{"formula": "La6MgIn5", "sg": "Cmmm", "xc": "r²SCAN", "formation energy [eV atom⁻¹]": -0.57}
{"formula": "rhombohedral In3BiSr2O8", "sg": "R3m", "xc": "r²SCAN", "formation energy [eV atom⁻¹]": -2.05}